Calculated properties

Mg₂Hg₃Te₅ (space group I-4m2)
functional: TASK
threshold energy for strong absorption (10 per micrometer): 2.101 eV
reflectivity R(λ = 589 nm): 27.59 %
index of refraction n for 589 nm light: 3.134
extinction coefficient κ (λ = 589 nm): 0.472
index of refraction n for 193 nm light: 2.830
extinction coefficient κ (λ = 193 nm): 1.573